Computed values

* IrSeBr (F-43m): r2SCAN+rVV10 net moment 0.00 μB/atom
* cubic spinel zinc germanate (Fd-3m): r2SCAN net moment 0.00 μB/atom
* SiOF₂ (Cmcm): r2SCAN+rVV10 net moment 0.00 μB/atom
* Bi2Cd2S3I4 (P-3m1): r2SCAN+D4 net moment 0.00 μB/atom
* MgAl₂Ge₃ (P2/m): r2SCAN net moment 0.00 μB/atom
* KTlAl₂Te₄ (I-4): r2SCAN net moment 0.00 μB/atom
* TlLaO₂ (R3m): r2SCAN net moment 0.00 μB/atom
* TaSeS (R3m): r2SCAN net moment 0.24 μB/atom
* TiMoN₂ (P6₃/mmc): r2SCAN net moment 0.00 μB/atom
* BaHgO₃ (Pm-3m): r2SCAN net moment 0.00 μB/atom
* YRu₂SiC (Cmcm): PBEsol net moment 0.00 μB/atom
* strontium tetraborate (SrB₄O₇) (Pmn2₁): r2SCAN net moment 0.00 μB/atom